{"compound": "Ge2N4Si", "space_group": "Pm", "system": "neutral nitrogen vacancy (site 8 of 8), relative to the pure elements, supercell of 28 atoms", "method": "DFT (LDA)", "remark": "doubtful: it includes the strain energy of another functional's geometry", "energy of formation [eV]": 2.87}
{"compound": "lithium magnesium nitride", "space_group": "Pnma", "system": "neutral magnesium-on-lithium antisite, relative to the pure elements, supercell of 24 atoms", "method": "MACE-MPA-0 (machine-learned potential)", "energy of formation [eV]": 0.15}
{"compound": "GeSi8Sn3", "space_group": "Cm", "system": "neutral silicon vacancy (site 1 of 8), relative to the pure elements, supercell of 36 atoms", "method": "DFT-PBEsol", "remark": "doubtful", "energy of formation [eV]": 1.40}
{"compound": "HfTiS4", "space_group": "P-3m1", "system": "neutral Ti-on-Hf antisite, 24-atom cell, from the pure elements", "method": "PBE+D3(BJ)", "energy of formation [eV]": 0.83}
{"compound": "Cu3Ga", "space_group": "P63/mmc", "system": "neutral gallium vacancy, in the gallium-rich limit, using a cell of 24 atoms", "method": "PET-OMat-S (machine-learned potential)", "energy of formation [eV]": 1.47}
{"compound": "NbMoS2Se2", "space_group": "P-6m2", "system": "neutral S vacancy, 24-atom cell, from the pure elements", "method": "MACE-MPA-0 (machine-learned potential)", "remark": "doubtful: it includes the strain energy of another functional's geometry", "energy of formation [eV]": 2.45}
{"compound": "GeSb2S4", "space_group": "R3m", "system": "neutral O interstitial, 28-atom cell, from the pure elements", "method": "SevenNet-l3i5 (machine-learned potential)", "remark": "doubtful: it includes the strain energy of another functional's geometry", "energy of formation [eV]": -0.99}
{"compound": "Li2NbO6Ta", "space_group": "R3", "system": "neutral lithium vacancy (site 2 of 2), relative to the pure elements, supercell of 40 atoms", "method": "SCAN", "remark": "doubtful: it includes the strain energy of another functional's geometry", "energy of formation [eV]": 5.65}
{"compound": "AsBGaP", "space_group": "R3m", "system": "neutral native phosphorus interstitial, relative to the pure elements, supercell of 28 atoms", "method": "PET-OMat-S (machine-learned potential)", "energy of formation [eV]": 1.39}
{"compound": "GePdPt5Si5", "space_group": "P4mm", "system": "neutral platinum vacancy (site 5 of 5), relative to the pure elements, supercell of 48 atoms", "method": "DFT-PBEsol", "energy of formation [eV]": 2.24}
{"compound": "stishovite (silicon(IV) oxide)", "space_group": "P42/mnm", "system": "neutral silicon vacancy, in the silicon-rich limit, using a cell of 24 atoms", "method": "DFT-PBE", "energy of formation [eV]": 13.41}
{"compound": "Cu2ZnSnS4", "space_group": "I-4", "system": "neutral Sn vacancy, 32-atom cell, from the pure elements", "method": "MACE-MPA-0 (machine-learned potential)", "energy of formation [eV]": 2.96}
{"compound": "orthorhombic platinum monosilicide", "system": "neutral platinum vacancy, Pt-rich chemical potentials, 32 atoms per supercell, biaxial ε_∥ = -2% in (001)", "method": "DFT-PBEsol", "energy of formation [eV]": 1.41}
{"compound": "Hf3SSe5", "space_group": "Cm", "system": "neutral selenium vacancy (site 2 of 5), relative to the pure elements, supercell of 27 atoms", "method": "RPBE", "remark": "doubtful: it includes the strain energy of another functional's geometry", "energy of formation [eV]": 2.90}
{"compound": "cubic boron monoarsenide", "system": "neutral arsenic-on-boron antisite, in the boron-rich limit, using a cell of 54 atoms", "method": "PBE+D3", "remark": "doubtful: it includes the strain energy of another functional's geometry", "energy of formation [eV]": 3.93}
{"compound": "rocksalt hafnium(IV) carbide", "system": "neutral hafnium vacancy, in the carbon-rich limit, using a cell of 32 atoms", "method": "MACE-MPA-0 (machine-learned potential)", "energy of formation [eV]": 5.98}